DFT results

r²SCAN, against HSE06's band edges run on Ag2SiTe3 (#36), point defect H_i finished: donor ionisation energy (E_C − E_D) = 0.94 eV, acceptor ionization energy = 0.31 eV, energy separation between the deepest defect level and the nearest band edge = 0.31 eV, ΔE_form(H_i, q = +1) at the VBM = 1.05 eV
r²SCAN, against HSE06's band edges run on Sr3Ge7Si5O27 (P1), Cr on Ge's site finished: donor ionisation energy (E_C − E_D) = 3.40 eV, acceptor ionization energy = 3.54 eV, energy separation between the deepest defect level and the nearest band edge = 2.22 eV
r²SCAN+rVV10, against HSE06's band edges run on Be4PoTe3 (#121), point defect H_i finished: donor ionisation energy (E_C − E_D) = 1.67 eV, acceptor ionization energy = 0.65 eV, energy separation between the deepest defect level and the nearest band edge = 0.65 eV, ΔE_form(H_i, q = +1) at the VBM = 1.55 eV
r²SCAN, against HSE06's band edges run on ordered In0.5Al0.5Sb (#122), point defect H_i finished: donor ionisation energy (E_C − E_D) = 0.65 eV, acceptor ionization energy = 0.57 eV, energy separation between the deepest defect level and the nearest band edge = 0.57 eV, ΔE_form(H_i, q = +1) at the VBM = 1.37 eV
r²SCAN+rVV10, against HSE06's band edges run on 2H-LiTaS2, point defect H_i finished: donor ionisation energy (E_C − E_D) = 0.18 eV, energy separation between the deepest defect level and the nearest band edge = 0.18 eV
r²SCAN, against HSE06's band edges run on ZrNb2O7 (#15), point defect H_i finished: donor ionisation energy (E_C − E_D) = 0.56 eV, energy separation between the deepest defect level and the nearest band edge = 0.56 eV, formation energy of interstitial H⁺ with the Fermi level at the valence band maximum (H2 gas reference) = -2.59 eV
r²SCAN, against HSE06's band edges run on lanthanum(III) molybdate (#15), point defect Cu_i finished: donor ionisation energy (E_C − E_D) = 0.77 eV, energy separation between the deepest defect level and the nearest band edge = 2.41 eV, acceptor ionization energy = 4.46 eV
r²SCAN, against HSE06's band edges run on dimagnesium tricarbide (#12), point defect H_i finished: donor ionisation energy (E_C − E_D) = 0.77 eV, energy separation between the deepest defect level and the nearest band edge = 0.77 eV, ΔE_form(H_i, q = +1) at the VBM = 0.54 eV
r²SCAN, against HSE06's band edges run on CaInI3 (#62), point defect H_i finished: donor ionisation energy (E_C − E_D) = 2.21 eV, acceptor ionization energy = 1.40 eV, energy separation between the deepest defect level and the nearest band edge = 1.40 eV, ΔE_form(H_i, q = +1) at the VBM = 0.74 eV
r²SCAN, against HSE06's band edges run on KGa3O5 (#33), point defect H_i finished: donor ionisation energy (E_C − E_D) = 0.14 eV, acceptor ionization energy = 3.93 eV, energy separation between the deepest defect level and the nearest band edge = 0.14 eV, formation energy of interstitial H⁺ with the Fermi level at the valence band maximum (H2 gas reference) = -2.57 eV
r²SCAN, against HSE06's band edges run on Ge5As4 (#12), point defect In_Ge finished: donor ionisation energy (E_C − E_D) = 1.87 eV, In acceptor binding energy measured from the VBM = 0.47 eV, energy separation between the deepest defect level and the nearest band edge = 0.47 eV
r²SCAN, against HSE06's band edges run on lithium niobate-type magnesium metatitanate, point defect V_O finished: donor ionisation energy (E_C − E_D) = 0.95 eV, energy separation between the deepest defect level and the nearest band edge = 1.48 eV
r²SCAN+rVV10, against HSE06's band edges run on MoAs2Te2 (P3m1), interstitial H finished: donor ionisation energy (E_C − E_D) = 0.26 eV, acceptor ionization energy = 0.71 eV, energy separation between the deepest defect level and the nearest band edge = 0.26 eV, ΔE_form(H_i, q = +1) at the VBM = 0.86 eV
a hydrogen-like model (on r²SCAN+rVV10's band mass) run on diindium triselenide (#160), point defect H_i (remark: a hydrogen-like estimate) finished: donor ionisation energy (E_C − E_D) = 0.01 eV, energy separation between the deepest defect level and the nearest band edge = 0.01 eV
r²SCAN, against HSE06's band edges run on wurtzstannite copper zinc silicon selenide, point defect H_i finished: donor ionisation energy (E_C − E_D) = 1.01 eV, acceptor ionization energy = 0.67 eV, energy separation between the deepest defect level and the nearest band edge = 0.67 eV, ΔE_form(H_i, q = +1) at the VBM = 1.25 eV
r²SCAN, against HSE06's band edges run on magnesia, point defect Ag_i finished: donor ionisation energy (E_C − E_D) = 0.89 eV, acceptor ionization energy = 6.30 eV, energy separation between the deepest defect level and the nearest band edge = 1.17 eV
r²SCAN+rVV10, against HSE06's band edges run on BePtBr6 (#1), point defect Li_Be (remark: relaxed again to a volume 8% smaller than its try's) finished: donor ionisation energy (E_C − E_D) = 1.91 eV, acceptor ionization energy = 0.94 eV, energy separation between the deepest defect level and the nearest band edge = 0.94 eV
r²SCAN, against HSE06's band edges run on beryllia (#136), point defect Ne_i finished: donor ionisation energy (E_C − E_D) = 7.79 eV, energy separation between the deepest defect level and the nearest band edge = 1.35 eV
r²SCAN+rVV10, against HSE06's band edges run on Se8S (C2), interstitial H finished: donor ionisation energy (E_C − E_D) = 1.24 eV, acceptor ionization energy = 0.75 eV, energy separation between the deepest defect level and the nearest band edge = 0.75 eV
r²SCAN+rVV10, against HSE06's band edges run on CuMg2AlTe4 (#7), point defect Ni_Cu finished: donor ionisation energy (E_C − E_D) = 1.97 eV, acceptor ionization energy = 1.93 eV, energy separation between the deepest defect level and the nearest band edge = 0.66 eV, acceptor-related emission peak energy = 1.72 eV, classical capture barrier = 3.64 eV
r²SCAN+rVV10, against HSE06's band edges run on β-indium(II) selenide (#194), point defect H_i finished: donor ionisation energy (E_C − E_D) = 0.49 eV, acceptor ionization energy = 0.71 eV, energy separation between the deepest defect level and the nearest band edge = 0.49 eV, ΔE_form(H_i, q = +1) at the VBM = 1.18 eV
r²SCAN+rVV10, against HSE06's band edges run on WB6O12 (#148), point defect Be_B finished: donor ionisation energy (E_C − E_D) = 3.51 eV, acceptor ionization energy = 1.56 eV, energy separation between the deepest defect level and the nearest band edge = 1.56 eV
r²SCAN, against HSE06's band edges run on Mg2ZnSeS2 (#36), point defect Cr_Mg finished: donor ionisation energy (E_C − E_D) = 2.46 eV, energy depth of the deepest Cr-related level = 1.35 eV, acceptor ionization energy = 2.83 eV
r²SCAN+rVV10, against HSE06's band edges run on LiCuZn4In2Te8 (P-42m), interstitial H finished: donor ionisation energy (E_C − E_D) = 0.87 eV, acceptor ionization energy = 0.94 eV, energy separation between the deepest defect level and the nearest band edge = 0.87 eV, ΔE_form(H_i, q = +1) at the VBM = 1.10 eV
r²SCAN+rVV10, against HSE06's band edges run on Ga6Al7Sb13 (#146), point defect H_i finished: donor ionisation energy (E_C − E_D) = 1.01 eV, acceptor ionization energy = 0.44 eV, energy separation between the deepest defect level and the nearest band edge = 0.44 eV, ΔE_form(H_i, q = +1) at the VBM = 1.47 eV
r²SCAN+rVV10, against HSE06's band edges run on Ca3Al2As4 (#58), point defect H_i finished: donor ionisation energy (E_C − E_D) = 0.81 eV, acceptor ionization energy = 0.60 eV, energy separation between the deepest defect level and the nearest band edge = 0.60 eV, ΔE_form(H_i, q = +1) at the VBM = 0.92 eV
r²SCAN+rVV10, against HSE06's band edges run on Cd5Al4S11 (#5), point defect P_S finished: donor ionisation energy (E_C − E_D) = 2.17 eV, acceptor ionization energy = 1.96 eV, energy separation between the deepest defect level and the nearest band edge = 1.31 eV, acceptor-related emission peak energy = 1.34 eV, classical capture barrier = 0.73 eV
r²SCAN, against HSE06's band edges run on zircon-type scandium orthovanadate, point defect Mg_Sc finished: donor ionisation energy (E_C − E_D) = 3.26 eV, dopant acceptor ionization energy E_A − E_V = 0.90 eV, energy separation between the deepest defect level and the nearest band edge = 0.90 eV
r²SCAN, against HSE06's band edges run on CaPbMg14Te16 (P-4m2), interstitial H finished: donor ionisation energy (E_C − E_D) = 1.62 eV, energy separation between the deepest defect level and the nearest band edge = 0.36 eV, acceptor ionization energy = 0.36 eV, ΔE_form(H_i, q = +1) at the VBM = 1.42 eV
r²SCAN, against HSE06's band edges run on CuGeSiP3 (#9), point defect H_i finished: donor ionisation energy (E_C − E_D) = 0.18 eV, acceptor ionization energy = 0.59 eV, energy separation between the deepest defect level and the nearest band edge = 0.18 eV, ΔE_form(H_i, q = +1) at the VBM = 1.19 eV
r²SCAN, against HSE06's band edges run on zirconium(IV) molybdate (#31), point defect K_i finished: donor ionisation energy (E_C − E_D) = 0.71 eV, energy separation between the deepest defect level and the nearest band edge = 0.71 eV
r²SCAN+rVV10, against HSE06's band edges run on Cs2CuVSe4 (#70), point defect Zn_Cu finished: donor ionisation energy (E_C − E_D) = 1.14 eV, acceptor ionization energy = 1.58 eV, energy separation between the deepest defect level and the nearest band edge = 0.83 eV